First-principles data

AlRu (Pm3̄m, cubic), step running parallel to [010] on Al-terminated (100) terraces, unreconstructed, one layer high, from the vicinal (501) surface with terraces 14.9 Å wide, second lowest-energy edge termination in PBEsol at midway chemical potentials, whose least coordinated atom is Al with 8 neighbours, with 0.5 fewer Al atoms per period than the crystal and its terraces would have by LDA on rescaled PBEsol geometries (remark: the same calculation in r2SCAN+rVV10 missed its lab check) => step energy per repeat unit at the midpoint of the pure-element chemical potential limits 1182 meV, step energy per unit length at chemical potentials midway between the pure-element limits 399.1 meV/Å, step energy per repeat unit under Ru-rich conditions (Δμ_Ru = 0 relative to elemental Ru) 868 meV, step energy per repeat unit under Al-rich conditions (Δμ_Al = 0 relative to elemental Al) 1496 meV
amorphous oxide of In and Zn in the atomic ratio 1:2, O atom (bonded to 1 In and 3 Zn at 1.96 to 2.11 Å), no defects, quench #1 by DFT (r2SCAN) (remark: such values missed their lab check; a learned potential made the glass) => ¹⁷O C_Q -1.76 MHz, ηQ 0.66
heavily doped InGaZnO₄ (R3m) in which 3.1×10²¹ yttrium atoms per cm³ replace 25% of the indium atoms, Ga/Zn layer-ordered crystal, periodic neutral dopants, pristine r2SCAN cell, no SOC by TASK on r²SCAN geometries (remark: not checked against measurements) => host-band free-carrier density normalised to the dopant density 0.00
CH₃CCH(a) → CH₂CCH(a) + H(a) on the Mo(321) facet by optB88-vdW//rev-vdW-DF2 (remark: the same calculation in rev-vdW-DF2 missed its lab check) => activation energy (Ea) relative to the adsorbed reactant state 0.58 eV, apparent activation barrier, referenced to the gas-phase reactant -3.01 eV
gas-phase reaction InH2(iPr) → InH3 + propene by ωB97M-V//PBE0-D3(BJ) (remark: not checked against measurements) => Δ‡H at 298 K (one step) 144.7 kJ mol⁻¹, single-step barrier height in Gibbs free energy at 298 K and 1 bar 149 kJ mol⁻¹, single-step barrier height in Gibbs free energy at 500 K and 1 bar 150 kJ mol⁻¹, single-step barrier height in Gibbs free energy at 700 K and 1 bar 152 kJ mol⁻¹
second transition state in the aqueous cleavage of the Si-N bond of Si(OH)3-NH2 (a cluster model of silicon nitride) by F⁻, no further explicit waters, etchant at 1 mol/L, associative path; at this point: Si-N breaks by ωB97M-V/SMD//B3LYP-D4 => Wiberg bond order (WBO) of the silicon–nitrogen bond to the leaving group 0.13, intrinsic atomic orbital (IAO) charge on the Si center 1.87 e, q_IAO(leaving N) -0.82 e
one Zr atom on free-standing single-layer 1H-MoS₂ with a lone substitutional Nb on one Mo position, at its landing site by r²SCAN+rVV10 => net atomic charge of Zr from Bader analysis 1.17 e, site-projected moment of Zr (Hirshfeld scheme) 1.94 μ_B, total magnetic moment 3 μ_B, d_min(Zr–S) 2.53 Å, d_min(Zr–Nb) 3.27 Å
gas-phase dissociation Si(SiMe3)F2⁻ → Si(SiMe3)F⁻ + F by ωB97M-V//ωB97X-D3(BJ) (remark: not checked against measurements) => E_diss at 0 K 6.08 eV
second transition state in the aqueous oxidation of the Si-Si bond of SiF3-SiH3 (a cluster model of silicon) by H2O2, 3 further explicit waters, etchant at 1 mol/L, multistep oxidation; at this point: H transfer by B3LYP-D4/C-PCM => silicon–silicon separation along the bond to the leaving group 2.347 Å, magnitude of the imaginary wavenumber 421 1/cm
amorphous In-Ga-Zn oxide (In:Ga:Zn = 1:1:2), Ga atom (bonded to 4 O; 3.83 Å from the defect) at interstitial H (charge +1; as a hydroxyl; nearest metals Zn at 2.3 Å, Zn at 2.6 Å, Zn at 2.6 Å, In at 2.7 Å and In at 2.8 Å) by HSE06 on r²SCAN geometries (remark: such values missed their lab check; a learned potential made the glass) => ⁷¹Ga quadrupolar coupling constant C_Q 13.9 MHz
gas-phase dissociation Nb(O)Me2⁻ → NbMe2⁻ + O by ωB97M-V//ωB97X-D3(BJ) (remark: not checked against measurements; a ground state's spin is unsure) => E_diss at 0 K 8.12 eV
bare Co(0001) slab, bis(ethylcyclopentadienyl)ruthenium adsorbed on a full inhibitor layer of butanethiol (bound by BuSH → C4H9S* + ½ H2; 6.1 per nm²), lateral cell area 1.47 nm², under 10 Pa of gas by transition-state theory on r²SCAN+rVV10 (remark: not checked against measurements; with estimated vibrations) => log10 of the equilibrium fractional coverage by the intact molecule at 250 °C, ignoring reactions -10.4
interstitial O near the interface of amorphous Al2O3 on bixbyite In2O3(001), 1.9 Å into the amorphous Al2O3 from interface 2, bonded to 2 Al + 1 In at charge +2, bonded to 4 Al at charge -2 by TASK (remark: one site in one model; one charge is only metastable; the glass itself may hold the carrier; the defect moves or rebonds away from this site; its depth differs with its charge; a lower state of another sort isn't counted; the same calculation in HSE06 missed its lab check) => E(+2/+1) − EV in bixbyite In₂O₃ -0.72 eV
amorphous TiO2 with 4.1 OH per nm², reaction [C2H5O]* + Ru(EtCp)2 → EtCp* + [C2H5O]Ru(EtCp) (Ru(EtCp)2 = bis(ethylcyclopentadienyl)ruthenium) at a full inhibitor layer of ethanol (bound by EtOH + OH* → C2H5O* + H2O; 4.1 per nm²), less one molecule per cell,, 1.46 nm² cell, gas at 10 Pa by transition-state theory on HSE06-D3(BJ)//r²SCAN+rVV10 (remark: not checked against measurements; from a constrained structure, not a true saddle; one patch of a glass that a learned potential made; the constraint may raise the top; the products lie above the transition state; the separated products may be too high; with estimated vibrations) => common logarithm of the net per-site reaction rate in s⁻¹ at 150 °C, competition from other reactions ignored -26.8, common logarithm of the net per-site reaction rate in s⁻¹ at 250 °C, competition from other reactions ignored -21.3, common logarithm of the net per-site reaction rate in s⁻¹ at 350 °C, competition from other reactions ignored -17.9
free pair of neutral lithium and xenon atoms, spin-polarized (unrestricted), lowest state found by scalar-relativistic r²SCAN => ⟨S²⟩(R = 2.4 Å) 0.75, ⟨S²⟩(R = 2.6 Å) 0.75, ⟨S²⟩(R = 2.8 Å) 0.75, ⟨S²⟩(R = 3 Å) 0.75, ⟨S²⟩(R = 3.25 Å) 0.75, ⟨S²⟩(R = 3.5 Å) 0.75
HfZrO4 (Pc), Co on Hf's site, net spin 3 μB at charge -2 and 2 μB at charge -3 by DFT (r2SCAN) (remark: the host also self-traps holes; such values missed their lab check) => luminescence band width at 0 K for capture of a hole by the defect with charge -3 0.46 eV
Ti₂CN (I4₁/amd, tetragonal), migration of the Ru interstitial, ordered phase of the alloy by PBEsol on r²SCAN geometries (remark: not checked against measurements) => diffusion barrier along [100] 0.80 eV, barrier to long-range 3D migration 0.99 eV, solution energy at the highest saddle point, relative to bulk Ru 9.71 eV
the aqueous oxidation of the Si-Si bond of SiH2(OH)-Si(GeH3)3 (a cluster model of SiGe) by peracetic acid, 3 further explicit waters, etchant at 1 mol/L, multistep oxidation by ωB97M-V/C-PCM//B3LYP-D4 (remark: this method missed its lab check) => Gibbs energy change ΔG for forming the prereaction complex from the separated reactants at 25 °C 29.8 kJ mol⁻¹, ΔG(INT) vs. separated reactants (adduct, 25 °C) 92.0 kJ mol⁻¹, relative free energy ΔG of transition state 2 (Si–O formation with rupture of Si–Si and O–O) at 25 °C with the separated reactants taken as zero 88.4 kJ mol⁻¹, relative Gibbs energy of the post-reaction complex (25 °C, separated reactants as zero) -485.3 kJ mol⁻¹
α-quartz SiO₂ (P3₂21, trigonal), Pt_{Si}, total magnetization (μB): 1 for q = +1, 2 for q = 0 by hybrid DFT (HSE06) (remark: the spin is unsure; a lower electronic state was found; such values missed their lab check) => E(q = +1, Req of q = 0) − E(q = +1, Req of q = +1) 1.10 eV, Huang–Rhys factor S for relaxation in charge state +1 from the geometry of charge state 0 39, 1D effective phonon energy ħΩ, charge +1, +1/0 CCD 21 meV, E(q = 0, Req of q = +1) − E(q = 0, Req of q = 0) 1.36 eV, Huang–Rhys factor S for relaxation in charge state 0 from the geometry of charge state +1 40, 1D effective phonon energy ħΩ, charge 0, +1/0 CCD 28 meV
reaction tmeda* → CH3N(CH3)CH2CHN(CH3)CH3* + H* on Si-terminated CoSi2(111), tmeda: tetramethylethylenediamine by rev-vdW-DF2 => d(C–H) at the transition state for the bond being cleaved 1.43 Å, transition-state imaginary-mode wavenumber with immobile slab atoms, sign dropped 803 1/cm, net charge on the adsorbate at the saddle point (Bader partitioning) -0.16 e, zero-point energy correction to the forward activation energy -0.16 eV
TaN (P6̄m2, hexagonal), isolated [21̄1̄0] wire in vacuum, 0.43 nm in diameter,, Ta₂N₂ per period, 4 atoms in total by PBEsol on rescaled r²SCAN geometries (remark: not checked against measurements) => energy per atom relative to the bulk crystal at 0 K 2.204 eV per atom, excess energy normalized by the nominal surface area at 0 K 3.57 J/m^2
dissociative electron capture by gaseous GeClBr₃ to give GeBr₃⁻ and atomic chlorine by ωB97M-V//ωB97X-D3(BJ) (remark: not checked against measurements) => thermochemical threshold at 0 K -0.23 eV
lithium interstitial in hydrogenated silicon nitride glass (SiN:H), 20 at.% hydrogen, Fermi energy at midgap by r²SCAN+rVV10 on r²SCAN geometries (remark: not checked against measurements; the glass is a bond-switching model) => equilibrium charge state 1 e
Ce-alloyed polar Pca2₁ ZrO₂ with Ce on 18.8% of cation sites, 0 GPa, Zr₂₆Ce₆O₆₄ quasirandom supercell, single configuration by DFT (PBEsol) (remark: not checked against measurements) => Hill average of the bulk modulus, KH 207 GPa, GH 88 GPa